Simulation summary

Formula; Space group; Case; Functional; Remark; Result
In2Ga6N7As; No. 156; neutral nitrogen vacancy (site 4 of 7), 48-site supercell; LDA; doubtful; "total spin moment per cell 0.112 μB; largest on-site spin moment 0.018 μB"
ε-FeSi; No. 198; silver on the iron site, sublattice concentration 1/32; PBEsol; doubtful: the moment doesn't fit the electron count, so bands are partly filled on this k-mesh; "total spin moment per cell 2.608 μB; largest on-site spin moment 0.263 μB"
triclinic CuWO4; -; yttrium on the tungsten site, sublattice concentration 1/4; r2SCAN; "not the ground state; doubtful: two programs disagree under PBEsol"; total spin moment per cell 3 μB
Mo2S3Se; P-6m2; Br substituting for S (site 3 of 3), 1 in 18; vdW-DF2; doubtful; "total spin moment per cell 0.245 μB; largest on-site spin moment 0.050 μB"
H2MnAsO5; No. 15; neutral manganese vacancy, 36-site supercell; PBEsol; not the ground state; "total spin moment per cell 9 μB; largest on-site spin moment 2.481 μB"
scheelite-type HfGeO4; -; arsenic on the germanium site, x_As = 25%; PBEsol; -; "total spin moment per cell 1 μB; largest on-site spin moment 0.180 μB"
LuPb2SbO6; No. 12; neutral hydrogen interstitial defect, 30-site supercell; MGGAC; doubtful: the cell's symmetry or starting geometry may have kept it from a lower structure; "total spin moment per cell 1 μB; largest on-site spin moment 0.262 μB"
Hf3SnS4Se4; No. 156; bromine on the sulfur site (site 2 of 4), sublattice concentration 1/12; DD-r²SCANH; doubtful; "total spin moment per cell 0.500 μB; largest on-site spin moment 0.112 μB"
SrRhCoO6; No. 149; neutral native oxygen interstitial, 27-site supercell; HSE12s; -; "total spin moment per cell 10 μB; largest on-site spin moment 1.225 μB"
MgZn3O4; Pmc21; N substituting for O (site 1 of 4), 6.25% N; r²SCAN+D3(BJ)-ATM; -; "total spin moment per cell 1 μB; largest on-site spin moment 0.636 μB"
Sn7Si5; No. 6; manganese on the silicon site (site 4 of 5), sublattice concentration 1/10; r2SCAN; doubtful: the moment doesn't fit the electron count, so bands are partly filled on this k-mesh; "total spin moment per cell 3.667 μB; largest on-site spin moment 3.926 μB"
KPbP; No. 186; neutral potassium on the lead site, 24-site supercell; PBEsol; doubtful: the moment doesn't fit the electron count, so bands are partly filled on this k-mesh; "total spin moment per cell 0.778 μB; largest on-site spin moment 0.193 μB"
HP2-SiS2; -; cobalt on the silicon site (site 3 of 3), sublattice concentration 1/12; LDA; -; "total spin moment per cell 1.015 μB; largest on-site spin moment 0.754 μB"
AsOF; No. 33; tin on the arsenic site, sublattice concentration 1/8; BEEF-vdW; -; "total spin moment per cell 1 μB; largest on-site spin moment 0.363 μB"
CsCuS; No. 63; neutral copper vacancy, 36-site supercell; DD-r²SCANH; -; "total spin moment per cell 1 μB; largest on-site spin moment 0.176 μB"
Cs2Ni3S4; No. 194; arsenic on the sulfur site (site 1 of 2), sublattice concentration 1/16; MS0; -; "total spin moment per cell 1 μB; largest on-site spin moment 0.243 μB"
V2MnBr6; No. 12; neutral bromine vacancy (next to 3 V), 27-site supercell; r2SCAN; not the ground state; "total spin moment per cell 34 μB; largest on-site spin moment 4.625 μB"
H2MnPCO6; C2/m; Pt substituting for Mn, 1 in 4; r²SCAN-L; -; "total spin moment per cell 17 μB; largest on-site spin moment 4.593 μB"
Ta3FeS6; P6322; Co substituting for Fe, 1 in 4; PBEsol; doubtful; total spin moment per cell 1.77 μB
SrPuO4; R-3m; N substituting for O (4-fold site), 1 in 16; r2SCAN; -; total spin moment per cell 7 μB
Pt2SSe2Te; No. 4; phosphorus on the selenium site (next to 2 Pt and 1 Te), x_P = 6.25%; rVV10; doubtful: the moment doesn't fit the electron count, so bands are partly filled on this k-mesh; "total spin moment per cell 0.653 μB; largest on-site spin moment 0.106 μB"
CdZnTe2; No. 1; manganese on the zinc site (site 3 of 4), sublattice concentration 1/8; PBEsol; -; "total spin moment per cell 5 μB; largest on-site spin moment 4.254 μB"
LaSF; No. 187; selenium on the fluorine site, sublattice concentration 1/18; MS1; -; "total spin moment per cell 0.999 μB; largest on-site spin moment 0.270 μB"
Cd3Zn5Te8; No. 25; neutral zinc on the tellurium site (site 2 of 6), 32-site supercell; r²SCAN+rVV10; doubtful; "total spin moment per cell 0.250 μB; largest on-site spin moment 0.027 μB"